Simulation summary

CsK$_{2}$Pt$_{3}$P$_{2}$ [R$\bar{3}$m] was studied in r²SCAN+rVV10, where its minimum platinum–phosphorus bond distance d$_{min}$ equals 2.34 Å, its minimum potassium–phosphorus bond distance d$_{min}$ equals 3.26 Å and its minimum cesium–potassium bond distance d$_{min}$ equals 3.67 Å.

Within r²SCAN+rVV10, CsRuSe$_{2}$ [C2/c] is found to have a minimum ruthenium–selenium bond distance d$_{min}$ of 2.39 Å and a minimum cesium–selenium bond distance d$_{min}$ of 3.62 Å.

Cu$_{5}$ZnSi [Cmcm] was studied in r²SCAN, where its minimum copper–silicon bond distance d$_{min}$ equals 2.36 Å and its minimum copper–zinc bond distance d$_{min}$ equals 2.36 Å.

Within r²SCAN+rVV10, K$_{3}$Ce$_{2}$ThSe$_{6}$ [C2/m] is found to have a minimum thorium–selenium bond distance d$_{min}$ of 2.94 Å, a minimum cerium–selenium bond distance d$_{min}$ of 3.02 Å and a minimum potassium–selenium bond distance d$_{min}$ of 3.28 Å.

Within r²SCAN+rVV10, TlIn$_{2}$NpCl$_{6}$ [C2/m] is found to have a minimum neptunium–chlorine bond distance d$_{min}$ of 2.72 Å, a minimum indium–chlorine bond distance d$_{min}$ of 3.09 Å and a minimum thallium–chlorine bond distance d$_{min}$ of 3.11 Å.

Within r²SCAN, PtCuZn$_{3}$Sn$_{2}$ [P6$_{3}$/mmc] is found to have a minimum Zn–Zn interatomic distance of 2.44 Å, a minimum copper–zinc bond distance d$_{min}$ of 2.48 Å, a minimum platinum–zinc bond distance d$_{min}$ of 2.63 Å and a minimum copper–tin bond distance d$_{min}$ of 2.71 Å.

Ag$_{3}$Sc$_{3}$HfTe$_{8}$ [R$\bar{3}$m] was studied in r²SCAN+rVV10, where its minimum hafnium–tellurium bond distance d$_{min}$ equals 2.91 Å, its minimum scandium–tellurium bond distance d$_{min}$ equals 2.93 Å and its minimum silver–tellurium bond distance d$_{min}$ equals 3.00 Å.

Sr2SI2 [R-3m] was studied in r²SCAN+rVV10, where its minimum strontium–sulfur bond distance d$_{min}$ equals 3.07 Å and its minimum strontium–iodine bond distance d$_{min}$ equals 3.23 Å.

CaAu$_{2}$Al$_{4}$Si [P4/nmm] was studied in r²SCAN, where its minimum gold–silicon bond distance d$_{min}$ equals 2.45 Å, its minimum gold–aluminum bond distance d$_{min}$ equals 2.57 Å and its minimum calcium–gold bond distance d$_{min}$ equals 3.23 Å.

Within r²SCAN+U, CaCrF$_{6}$ [R$\bar{3}$] is found to have a minimum chromium–fluorine bond distance d$_{min}$ of 1.83 Å and a minimum calcium–fluorine bond distance d$_{min}$ of 2.26 Å.

Within r²SCAN, HfCu2Au8 [C2/m] is found to have a minimum copper–gold bond distance d$_{min}$ of 2.68 Å and a minimum hafnium–gold bond distance d$_{min}$ of 2.83 Å.

Within r²SCAN, Ca$_{3}$PdN [Pm$\bar{3}$m] is found to have a minimum calcium–nitrogen bond distance d$_{min}$ of 2.39 Å and a minimum calcium–palladium bond distance d$_{min}$ of 3.38 Å.

Within r²SCAN+rVV10, La$_{6}$GeP$_{4}$ [Cmcm] is found to have a minimum lanthanum–phosphorus bond distance d$_{min}$ of 2.90 Å and a minimum lanthanum–germanium bond distance d$_{min}$ of 3.06 Å.

Within r²SCAN+rVV10, W$_{3}$MoTe$_{4}$Se$_{4}$ [P$\bar{6}$m2] is found to have a minimum molybdenum–selenium bond distance d$_{min}$ of 2.55 Å, a minimum tungsten–selenium bond distance d$_{min}$ of 2.56 Å and a minimum tungsten–tellurium bond distance d$_{min}$ of 2.70 Å.

TaRhPtZn [I-4m2] was studied in r²SCAN, where its minimum rhodium–zinc bond distance d$_{min}$ equals 2.73 Å, its minimum tantalum–platinum bond distance d$_{min}$ equals 2.73 Å and its minimum tantalum–rhodium bond distance d$_{min}$ equals 2.73 Å.

Within r²SCAN, Y6AsN2S2 [C2/m] is found to have a minimum yttrium–nitrogen bond distance d$_{min}$ of 2.48 Å, a minimum yttrium–sulfur bond distance d$_{min}$ of 2.69 Å and a minimum yttrium–arsenic bond distance d$_{min}$ of 2.73 Å.

C$_{5}$H$_{4}$N$_{2}$O$_{2}$ [Pnma] was studied in r²SCAN+rVV10, where its minimum hydrogen–oxygen bond distance d$_{min}$ equals 1.04 Å, its minimum carbon–hydrogen bond distance d$_{min}$ equals 1.08 Å, its minimum carbon–oxygen bond distance d$_{min}$ equals 1.22 Å and its minimum carbon–nitrogen bond distance d$_{min}$ equals 1.33 Å.

Within r²SCAN, HfNiCuAl [P-6m2] is found to have a minimum nickel–aluminum bond distance d$_{min}$ of 2.45 Å, a minimum copper–aluminum bond distance d$_{min}$ of 2.49 Å, a minimum hafnium–nickel bond distance d$_{min}$ of 2.63 Å and a minimum hafnium–copper bond distance d$_{min}$ of 2.68 Å.

Within r²SCAN, ZnGaAl [C2/m] is found to have a minimum zinc–gallium bond distance d$_{min}$ of 2.62 Å, a minimum Zn–Zn interatomic distance of 2.62 Å and a minimum zinc–aluminum bond distance d$_{min}$ of 2.74 Å.

TiCrSi$_{2}$ [Pbam] was studied in r²SCAN, where its minimum chromium–silicon bond distance d$_{min}$ equals 2.32 Å, its minimum Cr–Cr interatomic distance equals 2.42 Å and its minimum titanium–silicon bond distance d$_{min}$ equals 2.59 Å.

La$_{6}$As$_{5}$F [C2/m] was studied in r²SCAN+rVV10, where its minimum lanthanum–arsenic bond distance d$_{min}$ equals 3.02 Å and its minimum lanthanum–fluorine bond distance d$_{min}$ equals 3.03 Å.

TlCaFeBr5 [C2/c] was studied in r²SCAN+U+rVV10, where its minimum iron–bromine bond distance d$_{min}$ equals 2.46 Å, its minimum calcium–bromine bond distance d$_{min}$ equals 2.77 Å and its minimum thallium–bromine bond distance d$_{min}$ equals 3.18 Å.

Li$_{4}$GaTaO$_{6}$ [C2] was studied in r²SCAN, where its minimum gallium–oxygen bond distance d$_{min}$ equals 1.98 Å, its minimum tantalum–oxygen bond distance d$_{min}$ equals 1.99 Å and its minimum lithium–oxygen bond distance d$_{min}$ equals 2.05 Å.

Within r²SCAN, SrZn$_{5}$Ga$_{7}$ [Imm2] is found to have a minimum Zn–Zn interatomic distance of 2.64 Å, a minimum Ga–Ga interatomic distance of 2.65 Å, a minimum zinc–gallium bond distance d$_{min}$ of 2.67 Å and a minimum strontium–gallium bond distance d$_{min}$ of 3.21 Å.

Ac$_{2}$Pd$_{2}$Au [Cmmm] was studied in r²SCAN, where its minimum Pd–Pd interatomic distance equals 2.80 Å, its minimum palladium–gold bond distance d$_{min}$ equals 2.86 Å and its minimum actinium–palladium bond distance d$_{min}$ equals 3.08 Å.

Ag$_{2}$Cr$_{3}$NbS$_{8}$ [P1] was studied in r²SCAN, where its minimum niobium–sulfur bond distance d$_{min}$ equals 2.33 Å, its minimum silver–sulfur bond distance d$_{min}$ equals 2.37 Å and its minimum chromium–sulfur bond distance d$_{min}$ equals 2.37 Å.

Within r²SCAN, MgNiPd$_{4}$Ga$_{2}$ [P4/mmm] is found to have a minimum nickel–palladium bond distance d$_{min}$ of 2.63 Å, a minimum palladium–gallium bond distance d$_{min}$ of 2.63 Å and a minimum magnesium–palladium bond distance d$_{min}$ of 2.69 Å.

Within r²SCAN, BaCuGa$_{2}$ [R$\bar{3}$m] is found to have a minimum copper–gallium bond distance d$_{min}$ of 2.53 Å and a minimum barium–gallium bond distance d$_{min}$ of 3.45 Å.

KNbB2O6 [Pmn21] was studied in r²SCAN, where its minimum boron–oxygen bond distance d$_{min}$ equals 1.35 Å, its minimum niobium–oxygen bond distance d$_{min}$ equals 1.79 Å and its minimum potassium–oxygen bond distance d$_{min}$ equals 2.83 Å.

Within r²SCAN, TiPd$_{5}$P [P4/mmm] is found to have a minimum palladium–phosphorus bond distance d$_{min}$ of 2.43 Å and a minimum titanium–palladium bond distance d$_{min}$ of 2.77 Å.

Within r²SCAN, BaLaCuO$_{3}$ [Cmcm] is found to have a minimum copper–oxygen bond distance d$_{min}$ of 1.79 Å, a minimum lanthanum–oxygen bond distance d$_{min}$ of 2.37 Å and a minimum barium–oxygen bond distance d$_{min}$ of 2.53 Å.

BaB$_{2}$O$_{4}$ [Imma] was studied in r²SCAN, where its minimum boron–oxygen bond distance d$_{min}$ equals 1.46 Å and its minimum barium–oxygen bond distance d$_{min}$ equals 2.73 Å.